First-principles data

r2SCAN gives an O atom (bonded to 4 In; 3.48 Å from the defect) at interstitial H (charge +1; as a hydroxyl; nearest metals In at 2.6 Å, In at 2.7 Å, In at 2.8 Å, In at 2.9 Å and In at 3.0 Å) in amorphous indium zinc oxide with an atomic In:Zn ratio of 5:1 (remark: not checked against measurements; a learned potential made the glass; without the cell's charged background, about 0.2 eV higher per unit of positive charge; with the core hole its sign may differ) an O 1s binding energy shift in the initial-state approximation, relative to the O mean in the pristine film of 0.42 eV and a defect-induced initial-state shift in the O 1s binding energy of the same atom of 0.14 eV.
r2SCAN gives an O atom (bonded to 3 Ga; 2.90 Å from the defect) at an O vacancy with one H 2.9 Å away (charge -1; as H on metal; the missing O was bonded to 3 Ga; the metals nearest to the vacant site are Ga at 1.3 Å, Ga at 1.6 Å, Ga at 2.6 Å, Ga at 3.5 Å and Ga at 3.5 Å) in amorphous Ga2O3 (a-Ga2O3) (remark: not checked against measurements; a learned potential made the glass; metals trap two of the electrons; without the cell's charged background, about 0.2 eV higher per unit of positive charge; with the core hole its sign may differ) an O 1s binding energy shift in the initial-state approximation, relative to the O mean in the pristine film of 0.09 eV and a defect-induced initial-state shift in the O 1s binding energy of the same atom of -0.28 eV.
r2SCAN gives an O atom (bonded to 1 Ga and 3 Zn; 3.00 Å from the defect) at an O vacancy (charge 0; the missing O was bonded to 2 Ga and 1 Zn; nearest metals Ga at 1.2 Å, Ga at 1.7 Å, Zn at 2.7 Å, Ga at 3.1 Å and Zn at 3.3 Å) in amorphous gallium zinc oxide with an atomic Ga:Zn ratio of 1:1 (remark: not checked against measurements; a learned potential made the glass; with the core hole its sign may differ) an O 1s binding energy shift in the initial-state approximation, relative to the O mean in the pristine film of -0.03 eV and a defect-induced initial-state shift in the O 1s binding energy of the same atom of 0.15 eV.
r2SCAN gives an O atom (bonded to 1 In and 2 Ga; 3.60 Å from the defect) at interstitial H (charge -1; as a hydroxyl; nearest metals In at 2.4 Å, Ga at 2.6 Å, In at 2.8 Å, Ga at 3.1 Å and Ga at 3.3 Å) in amorphous indium gallium oxide with an atomic In:Ga ratio of 1:1 (remark: not checked against measurements; a learned potential made the glass; metals trap two of the electrons, and in HSE06 such forms are almost never as stable as charge +1; without the cell's charged background, about 0.2 eV higher per unit of positive charge; with the core hole its sign may differ) an O 1s binding energy shift in the initial-state approximation, relative to the O mean in the pristine film of -0.08 eV and a defect-induced initial-state shift in the O 1s binding energy of the same atom of 0.35 eV.
r2SCAN gives an O atom (bonded to 1 In and 2 Ga; 3.17 Å from the defect) at interstitial H (charge -1; as a hydroxyl; nearest metals Ga at 2.5 Å, Ga at 2.6 Å, In at 2.9 Å, In at 3.1 Å and Ga at 3.3 Å) in amorphous indium gallium oxide with an atomic In:Ga ratio of 1:2 (remark: not checked against measurements; a learned potential made the glass; it may ionize in a larger cell; metals trap two of the electrons, and in HSE06 such forms are almost never as stable as charge +1; without the cell's charged background, about 0.2 eV higher per unit of positive charge; with the core hole its sign may differ) an O 1s binding energy shift in the initial-state approximation, relative to the O mean in the pristine film of -0.10 eV and a defect-induced initial-state shift in the O 1s binding energy of the same atom of -0.13 eV.
r2SCAN gives an O atom (bonded to 3 In; 3.32 Å from the defect) at an O vacancy with one H 2.3 Å away (charge -1; as H on metal; the missing O was bonded to 3 In and 1 Ga; the metals nearest to the vacant site are In at 1.9 Å, In at 1.9 Å, Ga at 2.1 Å, In at 2.6 Å and Ga at 3.6 Å) in amorphous InGaZnO4 (remark: not checked against measurements; a learned potential made the glass; it may ionize in a larger cell; metals trap two of the electrons, and in HSE06 such forms are almost never as stable as charge +1; without the cell's charged background, about 0.2 eV higher per unit of positive charge; with the core hole its sign may differ) an O 1s binding energy shift in the initial-state approximation, relative to the O mean in the pristine film of -0.62 eV and a defect-induced initial-state shift in the O 1s binding energy of the same atom of -0.07 eV.
r2SCAN gives an O atom (bonded to 2 In and 2 Ga; 2.71 Å from the defect) at interstitial H (charge -1; as H on metal; nearest metals Ga at 1.6 Å, In at 2.3 Å, In at 3.0 Å, Ga at 3.4 Å and In at 3.5 Å) in amorphous indium gallium oxide with an atomic In:Ga ratio of 3:1 (remark: not checked against measurements; a learned potential made the glass; usually not the lowest form at this charge; includes a lasting rearrangement of the glass; without the cell's charged background, about 0.2 eV higher per unit of positive charge; with the core hole its sign may differ) an O 1s binding energy shift in the initial-state approximation, relative to the O mean in the pristine film of 0.34 eV and a defect-induced initial-state shift in the O 1s binding energy of the same atom of 0.09 eV.
r2SCAN predicts that an O atom (bonded to 2 In and 2 Zn; 3.92 Å from the defect) at interstitial H (charge -1; as a hydroxyl; nearest metals Zn at 2.4 Å, Zn at 2.6 Å, In at 2.7 Å, In at 2.8 Å and In at 2.8 Å) in amorphous In-Zn oxide (In:Zn = 2:1) (remark: not checked against measurements; a learned potential made the glass; it may ionize in a larger cell; metals trap two of the electrons, and in HSE06 such forms are almost never as stable as charge +1; without the cell's charged background, about 0.2 eV higher per unit of positive charge; with the core hole its sign may differ) has an O 1s binding energy shift in the initial-state approximation, relative to the O mean in the pristine film of -0.65 eV and a defect-induced initial-state shift in the O 1s binding energy of the same atom of -0.42 eV.
r2SCAN predicts that an O atom (neighbours Zn at 1.95 Å (which has 4 O), Zn at 1.95 Å (4 O), In at 2.08 Å (6 O), In at 2.53 Å (5 O); 2.95 Å from the defect) at an O vacancy holding one H (charge -1; as H on metal; the missing O was bonded to 1 In and 2 Zn; nearest metals Zn at 1.7 Å, Zn at 1.9 Å, In at 2.1 Å, Zn at 3.3 Å and Zn at 3.5 Å) in amorphous indium zinc oxide with an atomic In:Zn ratio of 1:1 (remark: not checked against measurements; a learned potential made the glass; it may ionize in a larger cell; metals trap two of the electrons, and in HSE06 such forms are almost never as stable as charge +1; without the cell's charged background, about 0.2 eV higher per unit of positive charge; with the core hole its sign may differ) has an O 1s binding energy shift in the initial-state approximation, relative to the O mean in the pristine film of 0.02 eV and a defect-induced initial-state shift in the O 1s binding energy of the same atom of 0.41 eV.
r2SCAN predicts that an O atom (bonded to 1 In and 2 Ga; 2.44 Å from the defect) at interstitial H (charge +1; as a hydroxyl; nearest metals Ga at 2.4 Å, Ga at 2.6 Å, Ga at 2.9 Å, Ga at 2.9 Å and In at 3.1 Å) in amorphous indium gallium oxide with an atomic In:Ga ratio of 1:5 (remark: not checked against measurements; a learned potential made the glass; includes a lasting rearrangement of the glass; without the cell's charged background, about 0.2 eV higher per unit of positive charge; with the core hole its sign may differ) has an O 1s binding energy shift in the initial-state approximation, relative to the O mean in the pristine film of -0.13 eV and a defect-induced initial-state shift in the O 1s binding energy of the same atom of -0.03 eV.
r2SCAN gives an O atom (bonded to 3 In and 1 Zn; 3.72 Å from the defect) at an O vacancy holding one H (charge -1; as H on metal; the missing O was bonded to 1 In and 2 Zn; nearest metals Zn at 1.7 Å, Zn at 1.9 Å, In at 2.3 Å, Ga at 3.3 Å and Ga at 3.7 Å) in a-In–Ga–Zn–O with cation ratio In:Ga:Zn = 1:2:1 (remark: not checked against measurements; a learned potential made the glass; metals trap two of the electrons, and in HSE06 such forms are almost never as stable as charge +1; without the cell's charged background, about 0.2 eV higher per unit of positive charge; with the core hole its sign may differ) an O 1s binding energy shift in the initial-state approximation, relative to the O mean in the pristine film of 0.40 eV and a defect-induced initial-state shift in the O 1s binding energy of the same atom of 0.11 eV.
r2SCAN gives an O atom (bonded to 2 Ga and 1 Zn; 2.86 Å from the defect) at an O vacancy (charge 0; the missing O was bonded to 2 Ga and 1 Zn; nearest metals Ga at 1.5 Å, Ga at 1.6 Å, Zn at 1.9 Å, Ga at 3.5 Å and Zn at 3.5 Å) in amorphous In-Ga-Zn oxide (In:Ga:Zn = 1:3:2) (remark: not checked against measurements; a learned potential made the glass; with the core hole its sign may differ) an O 1s binding energy shift in the initial-state approximation, relative to the O mean in the pristine film of 0.11 eV and a defect-induced initial-state shift in the O 1s binding energy of the same atom of -0.01 eV.
r2SCAN gives an O atom (bonded to 1 Ga and 3 Zn; 3.60 Å from the defect) at interstitial H (charge +1; as a hydroxyl; nearest metals Zn at 2.3 Å, Ga at 2.5 Å, Ga at 2.6 Å, Zn at 2.7 Å and Ga at 3.1 Å) in a-In–Ga–Zn–O with cation ratio In:Ga:Zn = 1:3:6 (remark: not checked against measurements; a learned potential made the glass; without the cell's charged background, about 0.2 eV higher per unit of positive charge; with the core hole its sign may differ) an O 1s binding energy shift in the initial-state approximation, relative to the O mean in the pristine film of 0.01 eV and a defect-induced initial-state shift in the O 1s binding energy of the same atom of 0.06 eV.
r2SCAN predicts that an O atom (bonded to 1 In and 3 Zn; 3.06 Å from the defect) at interstitial H (charge -1; as a hydroxyl; nearest metals Zn at 2.2 Å, In at 2.4 Å, In at 2.6 Å, Zn at 2.7 Å and Zn at 2.8 Å) in amorphous In-Ga-Zn oxide (In:Ga:Zn = 2:1:3) (remark: not checked against measurements; a learned potential made the glass; it may ionize in a larger cell; metals trap two of the electrons, and in HSE06 such forms are almost never as stable as charge +1; without the cell's charged background, about 0.2 eV higher per unit of positive charge; with the core hole its sign may differ) has an O 1s binding energy shift in the initial-state approximation, relative to the O mean in the pristine film of 0.06 eV and a defect-induced initial-state shift in the O 1s binding energy of the same atom of 0.10 eV.
r2SCAN predicts that an O atom (bonded to 2 In, 1 Ga and 1 Zn; 3.70 Å from the defect) at an O vacancy holding one H (charge +1; as H on metal; the missing O was bonded to 2 In, 1 Ga and 1 Zn; nearest metals Ga at 1.6 Å, Zn at 2.1 Å, In at 2.4 Å, In at 2.5 Å and Ga at 3.2 Å) in a-In–Ga–Zn–O with cation ratio In:Ga:Zn = 4:1:1 (remark: not checked against measurements; a learned potential made the glass; without the cell's charged background, about 0.2 eV higher per unit of positive charge; with the core hole its sign may differ) has an O 1s binding energy shift in the initial-state approximation, relative to the O mean in the pristine film of 0.53 eV and a defect-induced initial-state shift in the O 1s binding energy of the same atom of -0.11 eV.
r2SCAN predicts that an O atom (bonded to 1 In, 1 Ga and 2 Zn; 3.11 Å from the defect) at an O vacancy (charge +2; the missing O was bonded to 2 In and 1 Ga; nearest metals Ga at 2.0 Å, In at 2.2 Å, In at 2.5 Å, Ga at 3.3 Å and Zn at 3.6 Å) in a-In–Ga–Zn–O with cation ratio In:Ga:Zn = 2:1:2 (remark: not checked against measurements; a learned potential made the glass; includes a lasting rearrangement of the glass; without the cell's charged background, about 0.2 eV higher per unit of positive charge; with the core hole its sign may differ) has an O 1s binding energy shift in the initial-state approximation, relative to the O mean in the pristine film of 0.00 eV and a defect-induced initial-state shift in the O 1s binding energy of the same atom of 0.03 eV.